crystal  space group  case  method  remark  electron effective mass m* [m0]
ordered Ga0.5Al0.5P  No. 26  -1.2% uniaxial deformation along [001]  DFT (PBE)  -  0.32
HfTiPb2O6  No. 38  -  PW91  doubtful  1.06
h-BN  P63/mmc  -1.5% biaxial strain in the (0001) plane  PBE+rVV10L  -  0.60
CsSbSe2  No. 13  -  WC  -  0.57